## ThIrIn (space group P-62m, #189), (11-21) slab
RPBE results
C adsorption energy (RPBE): 2.75 eV

## ThAu2Hg (space group Pmmn, #59), (001) slab
RPBE results
C adsorption energy (RPBE): 3.02 eV
RPBE-calculated adsorption energy E_ads for CO: -0.61 eV
RPBE adsorption energy of C relative to that of CO: 3.63 eV

## U3Cu4Ge4 (space group Immm), (011) surface
RPBE results
C adsorption energy (RPBE): 2.25 eV

## Ta3Ir2Pd7 (space group C2/m, #12), (001) slab
RPBE results
C adsorption energy (RPBE): 3.30 eV
O adsorption energy (RPBE): -0.76 eV
ΔE_C* − ΔE_O* (RPBE): 4.06 eV

## Rh2InSn2 (space group P-3m1, #164), (0001) slab
RPBE results
C adsorption energy (RPBE): 3.91 eV
RPBE-calculated adsorption energy E_ads for CH3: 0.96 eV
RPBE adsorption energy of C relative to that of CH3: 2.95 eV

## ThPt6B2 (space group R-3m, #166), (0001) slab
RPBE results
C adsorption energy (RPBE): 3.78 eV
RPBE-calculated adsorption energy E_ads for CH3: 0.79 eV
RPBE adsorption energy of C relative to that of CH3: 2.99 eV

## ThZrSb (space group I4/mmm, #139), (001) slab
RPBE results
C adsorption energy (RPBE): 2.86 eV

## Ni2Sb2Te (space group P63mc, #186), (0001) slab
RPBE results
C adsorption energy (RPBE): 3.93 eV
RPBE-calculated adsorption energy E_ads for CH3: 1.02 eV
RPBE adsorption energy of C relative to that of CH3: 2.91 eV

## TbCoGe3 (space group I4mm, #107), (100) slab
RPBE results
C adsorption energy (RPBE): 2.54 eV
RPBE-calculated adsorption energy E_ads for CH3: 0.99 eV
RPBE adsorption energy of C relative to that of CH3: 1.55 eV

## MgPdPt (space group Pnma, #62), (013) slab
RPBE results
C adsorption energy (RPBE): 2.00 eV

## Pd2HfIn (space group Fm-3m, #225), (110) slab
RPBE results
C adsorption energy (RPBE): 1.96 eV
O adsorption energy (RPBE): -1.16 eV
ΔE_C* − ΔE_O* (RPBE): 3.11 eV

## HfRhPd2 (space group P4/mmm), (111) surface
RPBE results
C adsorption energy (RPBE): 2.10 eV